DFT results

crystal & symmetry & functional & result \\
\hline
Ba3Sn2P4 & P21/c & r2SCAN+rVV10 & barium 5p occupation number per atom 6.0; occupied Ba 5p band centre relative to the VBM -12.94 eV; tin 5s occupation number per atom 1.3; occupied Sn 5s band centre relative to the VBM -7.79 eV; tin 5p occupation number per atom 2.4; phosphorus 3p occupation number per atom 4.4 \\
C16H13BrO4 & P-1 & r2SCAN+rVV10 & formation energy per atom -0.21 eV atom⁻¹ \\
Bi2MgSe4 & R-3m & r2SCAN+rVV10 & elastic constant C11 89.9 GPa; elastic constant C12 29.5 GPa; elastic constant C13 20.3 GPa; elastic constant C33 42.4 GPa; elastic constant C44 18.4 GPa; elastic constant C14 6.0 GPa \\
CrPt2Sn4 & R-3m & r²SCAN & atomic volume 21.6 Å³/atom \\
TaRhPt2 & P4/mmm & r²SCAN & bare intraband plasma frequency ħω_p 2.82 eV; smallest principal Drude plasma energy ħω_p 2.65 eV; position of the lowest plasmon resonance 13.90 eV; solar-weighted absorptance of an optically thick sample 43 %; T_lum (film thickness 10 nm) 10 %; bandwidth of hyperbolic dispersion 0.00 eV \\
Ba2SmReO6 & Fm-3m & r²SCAN & M_tot (excl. 4f) 0.00 μB per formula unit \\
SrIr2P2 & P3221 & r2SCAN shifted to the HSE06 gap & refractive index for 589 nm light polarised normal to the c axis 4.09; refractive index at 589 nm for light polarized along c 3.56 \\
C8H18N3OP & P-1 & r2SCAN+rVV10 & m_h at 6° to [001] 8.3 m0; hole effective mass m_h* at 28° from the (100) normal 28 m0; hole effective mass at 2° from [1−10] 44 m0 \\
MnCoRuZn & F-43m & r²SCAN & NN Co–Zn separation 2.54 Å; NN Mn–Ru separation 2.54 Å \\
MnH2Se2 & C2/m & r2SCAN+rVV10 & atomic volume 18.6 Å³/atom \\
Ru & R-3m & r²SCAN & interband ε_2 at 3 eV 31; interband ε_2 at 5 eV 7.1 \\
ErCu2In & Fm-3m & r²SCAN & real part of the dielectric function at 633 nm 0.98; ε″(633 nm) 16 \\